We ran r²SCAN on the (010) surface of Ga6P2As3Sb (space group No. 8) (17.9 Å film) and found that its electron affinity χ is 3.84 eV.